Compound, Space group, Method, Result
EuRhF6, P-1, DFT (r2SCAN), net magnetization 0.59 T
BaNiPu2N4, Cmcm, DFT (r2SCAN), net magnetization 0.58 T; spin polarization P at the Fermi energy 100 %
La₆ReO₁₂, "R-3, rhombohedral", DFT (r2SCAN), net magnetization 0.038 T
V(NH3)3F3, P21/c, r²SCAN+U+rVV10, net magnetization 0.18 T
Fr₂Rb₃F₆, "C2/m, monoclinic", DFT (r2SCAN), net magnetization 0.039 T; spin polarization P at the Fermi energy -100 %
C₂₀H₁₂CuN₂O₄, "C2/c, monoclinic", r²SCAN+rVV10, net magnetization 0.030 T
Y₂Ni₂Pt₅Al, "P4/mbm, tetragonal", DFT (r2SCAN), net magnetization 0.040 T; spin polarization P at the Fermi energy -14 %
Mn4GeSe8, F-43m, DFT (r2SCAN), net magnetization 0.60 T; spin polarization P at the Fermi energy 66 %